Simulation summary

MACE-MPA-0 (machine-learned potential) run on Ca2WInO6 (Fm-3m), at 4 GPa finished: volume = 13.3 Å³/atom